DFT results

According to r²SCAN+U, K4Fe3GaO8 [Cc] has a density of 3.57 g/cm^3 and an energy above the convex hull of competing phases of 29 meV atom⁻¹.

Experiment gives Bi2O3 (P21/c) a formation enthalpy of -577 kJ/mol (298 K). At the DFT-r2SCAN level, Bi2O3 (bismuth sesquioxide) [#160] shows a formation energy from the elements of -1.10 eV atom⁻¹.

At the r²SCAN+rVV10 level, ordered Cd2PI0.5Br0.5 [#121] shows a shear modulus of 13 GPa and a Young's modulus (Y) of 34 GPa.

According to DFT-r2SCAN, Nb2V5O10 [#2] has a formation energy from the elements of -2.52 eV atom⁻¹.

According to DFT-r2SCAN, InTiO [#59] has a formation energy from the elements of -1.68 eV atom⁻¹.

Experimentally, AgI (phase not stated) has a band gap of 2.8 eV (direct). According to DFT-HSE06, AgI [P-421m] has a calculated bandgap of 2.21 eV.

According to DFT-r2SCAN, Cr3Ni3Pd [Pbcm] has a formation energy from the elements of 0.04 eV atom⁻¹.

At the r²SCAN+rVV10 level, Sc5Sb3Te12 [#12] (treated as non-magnetic) shows an average volume per atom of 31.2 Å³/atom.